Simulation summary

When a (1 0 0) slab of PdAuSn6Sb2 in C2 (thickness t = 17.4 Å) is calculated with r2SCAN+SOC (remark: doubtful: the cells may differ in a second way, such as a distortion that only some of them made, so their differences needn't come from the stated change), the electron work function is 4.34 eV.

When a (1 0 0) slab of W2CoPt in I4/mmm (thickness t = 7.5 Å) is calculated with BLYP, the electron work function is 4.31 eV.

We ran hybrid DFT (HSE06) on the (001) surface of AuCu2 in I41/amd (11.5 Å film) (remark: doubtful: the k-mesh, or the interpolation on it, may be too coarse) and found that its electron work function is 4.73 eV.

We ran DFT (r2SCAN) on a (10-10) slab of ScAg3Zn2 in P63/mmc (thickness t = 11.6 Å) and found that its electron work function is 4.27 eV.

We ran DFT (PBEsol) on a (110) film of WIr2Ga (about 10 Å thick) and found that its electron work function is 4.83 eV.

We ran r2SCAN+SOC on a (1 1 0) slab of WRu2Ga in P4/mmm (thickness t = 6.3 Å) and found that its electron work function is 4.84 eV.

We ran DFT (r2SCAN) on a (100)-oriented slab of AuIn3 (t ≈ 10 Å, outermost In atoms replaced with Cu) (remark: doubtful: the cells may differ in a second way, such as a distortion that only some of them made, so their differences needn't come from the stated change) and found that its electron work function is 4.30 eV.

When the (010) surface of TaAs2 in C2/m (6.7 Å film) is calculated with DFT (r2SCAN) (remark: doubtful), the electron work function is 4.70 eV.

When a (0 1 0) slab of Pd3As2 in Ibam (thickness t = 5.1 Å) is calculated with DFT (r2SCAN), the electron work function is 4.37 eV.

We ran r2SCAN+D3(BJ)-ATM on a (1 0 0) slab of Pd3Ag4 in Immm (thickness t = 4.2 Å) and found that its electron work function is 4.38 eV.

When a (10-10) slab of Pd3Au3Ga2 in P-62m (thickness t = 18.3 Å) is calculated with BEEF-vdW, the electron work function is 4.96 eV.

We ran HISS on a (1 0 0) slab of La4CoBi2 in I4/mmm (thickness t = 9.9 Å) and found that its electron work function is 2.87 eV.

When a (1 0 0) slab of Ti4Fe in I4/m (thickness t = 14.1 Å) is calculated with DFT (PBEsol), the electron work function is 3.76 eV.

We ran HISS on a (10-10)-oriented slab of Hf6CuTe2 (thickness ≈ 13 Å, indices referred to the ordered cell) (remark: doubtful: this k-mesh is coarse for a metal) and found that its electron work function is 3.72 eV.

We ran MS-B86bl on a (10-10) slab of PdAuSb2 in P-3m1 (thickness t = 14.7 Å) and found that its electron work function is 4.46 eV.

We ran DFT (PBEsol) on a (1 1 0) slab of CaMgAgGa in F-43m (thickness t = 4.9 Å) and found that its electron work function is 3.14 eV.